First-principles data

Formula, Space group, System, Functional, Remark, Result
tetragonal Ru2Ni4Al2C, P4/mmm, -, SCAN+rVV10, -, reflectance at 589 nm 57.20 %; refractive index at 589 nm 2.821; extinction coefficient at 589 nm 3.430; refractive index at 193 nm 2.022; extinction coefficient at 193 nm 1.726
Th2CuAgAs2O2, P-4m2, -, OFR2, -, reflectance at 589 nm 46.67 %; refractive index at 589 nm 4.684; extinction coefficient at 589 nm 1.681; refractive index at 193 nm 2.176; extinction coefficient at 193 nm 1.715
tetragonal SrCaTi2O6, P4/mmm, 2:2 superlattice, HSE06+BSE, -, reflectance at 589 nm 18.04 %; refractive index at 589 nm 2.477
orthorhombic Th2CuAgAsPO2, Pmm2, 1:1 superlattice, OFR2, -, reflectance at 589 nm 45.80 %; refractive index at 589 nm 4.634; extinction coefficient at 589 nm 1.567; refractive index at 193 nm 2.141; extinction coefficient at 193 nm 1.802
hexagonal CaAg2, P6/mmm, -, MS2, -, reflectance at 589 nm 70.31 %; refractive index at 589 nm 1.713; extinction coefficient at 589 nm 3.965; refractive index at 193 nm 0.941; extinction coefficient at 193 nm 1.333
BaAu2AlGa, Pmm2, 1 + 1 superlattice, OFR2, doubtful, reflectance at 589 nm 68.65 %; refractive index at 589 nm 2.000; extinction coefficient at 589 nm 4.064
hexagonal CrAs2, P63/mmc, -, TASK, -, reflectance at 589 nm 46.29 %; refractive index at 589 nm 4.511; extinction coefficient at 589 nm 1.795; refractive index at 193 nm 1.350; extinction coefficient at 193 nm 2.787
orthorhombic HfTaSi, Pnma, -, GGA-PBEsol, -, reflectance at 589 nm 48.54 %; refractive index at 589 nm 3.381; refractive index at 193 nm 1.952
tetragonal AlGaSnBi2, P4/nmm, 1:1 superlattice, MS-PBEl, -, reflectance at 589 nm 82.23 %; refractive index at 589 nm 1.972; extinction coefficient at 589 nm 5.962; refractive index at 193 nm 0.351; extinction coefficient at 193 nm 2.075
tetragonal ZrNbGa, P4/nmm, -, LDA, -, reflectance at 589 nm 50.75 %; refractive index at 589 nm 3.511; extinction coefficient at 589 nm 2.857; refractive index at 193 nm 1.796; extinction coefficient at 193 nm 1.934
rhombohedral CdTi2Si, R-3m, -, LDA, -, reflectance at 589 nm 51.78 %; refractive index at 589 nm 2.965; extinction coefficient at 589 nm 2.979; refractive index at 193 nm 0.823; extinction coefficient at 193 nm 1.972
monoclinic LiSePS, Pm, -, GGA-PBEsol, doubtful, reflectance at 589 nm 47.09 %; extinction coefficient at 589 nm 2.543